First-principles data

## β-Ga2O3, vacancy on the Ga sublattice, on the Ga site with 4 O neighbours at a mean 1.84 Å, net spin 1 μB at charge -2 and 0 μB at charge -3, in a metastable form at charge -2
DFT-HSE06 results
remark: one charge is never the lowest (negative U)
ε(-3/-2) − Ev: 1.83 eV
Ec − ε(-3/-2): 2.37 eV

## fcc Cu(111) surface covered by a thin Cu2O layer quenched from the melt, layer of 41 atoms per nm², mean of 2 samples, 89 Å² surface cell
r2SCAN + Boltzmann transport results
remark: this method missed its lab check; a learned potential made the layer
1 − p, with p the Fuchs specularity parameter (0 for specular reflection): 0.637
slope of film resistivity versus inverse thickness per surface, thick-film limit: 7.43 μΩ cm nm

## unimolecular decomposition WFCl⁻ → F + WCl⁻ in vacuum
ωB97M-V//ωB97X-D3(BJ) results
remark: not checked against measurements; a ground state's spin is unsure
energy of dissociation at 0 K: 6.10 eV

## TaN (P-6m2), Ta-site Ag
DFT-r2SCAN results
remark: not checked against measurements
solution energy of Ag relative to bulk Ag and bulk Ta: 5.36 eV

## adsorbate-free Mo(110), F atom (in F4W; bonded to W, and to Mo of the surface; one of 3 alike) of the adsorbed product of the step WF5* → WF4* + F* (earlier: WF6 dissociates at its bond to F), coverage 0.89 per nm²
RPBE ΔSCF on r2SCAN+rVV10 geometries results
remark: not checked against measurements; the product may have lower forms
F 1s XPS chemical shift referenced to F bonded to W in the free WF6 molecule after addition of the adsorbate-free surface's work function: -3.88 eV

## amorphous SiO2 with a surface Si-CH3 density of 4.1 nm⁻², Al atom (bonded to 3 C, and to O of the surface) of intact adsorbed AlEt3, coverage 0.69 per nm²
r2SCAN ΔSCF on r2SCAN+rVV10 geometries results
remark: not checked against measurements; one small patch, and a learned potential made the glass; at best metastable, as a reacted form is lower
Al 2p3/2 core-electron binding energy shift (ΔCEBE) from Al attached to 3 C in gaseous Al(C2H5)3: -1.93 eV
initial-state part of the Al 2p3/2 shift (relative to Al bonded to 3 C in gaseous AlEt3): -1.12 eV
final-state (screening) part of the Al 2p3/2 shift (relative to Al bonded to 3 C in gaseous AlEt3): -0.81 eV

## amorphous Al2O3 surface with an OH density of 7.2 nm⁻², tetrakis(dimethylamido)hafnium adsorbed on a full inhibitor layer of butylphosphonic acid (bound by BuPO3H2 + OH* → PC4H10O3* + H2O; 5.4 per nm²), 1.11 nm² cell
rev-vdW-DF2//r2SCAN+rVV10 results
remark: not checked against measurements; one patch of a glass that a learned potential made; the reference layer relaxed to a lower form; the slab has a lower form
molecular adsorption energy (negative if bound): -0.59 eV

## anosovite-type Ta3N5, Ta-site Mg, on the 8f site with 6 N neighbours at a mean 2.09 Å
r2SCAN with HSE06 band edges results
ε(0/+1) − Ev: 0.92 eV
Ec − ε(0/+1): 1.35 eV

## OH-terminated m-HfO2(-111) (terminal OH: 2.3 nm⁻², bridging OH: 2.3 nm⁻²), C atom (in C4H13HfN2; bonded to 3 H and N; one of 4 alike) of the adsorbed product of the step O-Hf(NMe2)3* → O-HfH(NMe2)2* + MeN=CH2 (earlier: Hf(NMe2)4 binds at O-H and loses NMe2 as HNMe2), coverage 0.76 per nm²
HSE06 ΔSCF on r2SCAN+rVV10 geometries results
remark: its lab check passed, but had no case like this; the product may have lower forms
C 1s binding energy (referenced to the vacuum level of the adsorbate-free surface, calibrated to one measured line): 290.68 eV

## InGaZnO4 in a low-density amorphous state at 4.75 g/cm³, Zn atom (bonded to 4 O; 3.47 Å from the defect) at interstitial H (charge -1; as H on metal; nearest metals Zn at 1.7 Å, In at 1.9 Å, In at 3.4 Å, Zn at 3.5 Å and Ga at 3.5 Å)
HSE06 on r2SCAN geometries results
remark: such values missed their lab check; a learned potential made the glass; usually not the lowest form at this charge; includes a lasting rearrangement of the glass
⁶⁷Zn NQCC (C_Q): 18.7 MHz

## elementary step CH3N(CH2)CH2CH2N(CH3)CH3* + * → CH3N(CH3)CH2CH2NCH3* + CH2* on Si-terminated CoSi2(111)
harmonic transition-state theory on r2SCAN+rVV10//rev-vdW-DF2 results
remark: the same calculation in rev-vdW-DF2 missed its lab check on barriers
log10 of the rate constant of the forward reaction in s⁻¹ at 200 °C: 8.2
log10 of the rate constant of the forward reaction in s⁻¹ at 300 °C: 9.1
log10 of the rate constant of the forward reaction in s⁻¹ at 400 °C: 9.8
log10(k_rev/s⁻¹) at 300 °C, per site at unit coverages: 1.8

## Ge(111) with a full monolayer of H in on-top sites, band of the bend of GeH bonded to three Ge (2 modes per cell) at the reacting site before the step Ge-H* + HfCl4 → Ge-HfCl3* + HCl, 1.2 nm² cell
r2SCAN+rVV10 results
remark: not checked against measurements; this method's intensities are noisy on Si and Ge, and weak ones by twofold or more
infrared band strength per cell for out-of-plane polarisation: 0.0 km/mol

## polar orthorhombic HfO2 with Ti substituting for 18.8% of the cations, stress-free, one quasi-random Hf26Ti6O64 cell, uniform polarization reversal with the polar and spacer layers swapping roles
DFT-PBEsol results
remark: not checked against measurements
ferroelectric switching barrier: 38.3 meV per formula unit
energy of the switched state relative to the initial state, with the dopant sites unchanged: -5.0 meV per formula unit
spontaneous polarization Ps (half the switched charge along c): 49.9 μC/cm2

## cleavage of the Ge–H bond in the Ge(SiH3)F2–H cluster model of SiGe by HF2⁻ in aqueous solution, 3 further explicit waters, etchant at 1 mol/L, associative path
ωB97M-V/C-PCM//B3LYP-D4 results
remark: this method missed its lab check; no saddle was found, so a constrained structure stands in for it
ΔG_TS1 relative to the sum of the isolated reactants (Ge–F bond making, T = 25 °C): 11.4 kJ/mol

## gas-phase ion-pair formation e⁻ + MoOCl(NEtMe) → MoOCl⁻ + NEtMe⁺ (rearranged) + e⁻
r2SCAN-D4//ωB97X-D3(BJ) results
remark: not checked against measurements; a ground state's spin is unsure
thermodynamic threshold energy at 0 K: 7.38 eV

## the gas-phase ion-pair formation e⁻ + WF5(NCO) → WF4(NCO)⁺ + F⁻ + e⁻
ωB97M-V//ωB97X-D3(BJ) results
remark: not checked against measurements
thermodynamic threshold energy at 0 K: 9.86 eV